HSEsol run on B2 RhAl (Pm-3m), Sb substituting for Al, 1 in 16 finished: mean density of states in a window of roughly ±0.4 eV centred on EF = 0.340 states/eV per atom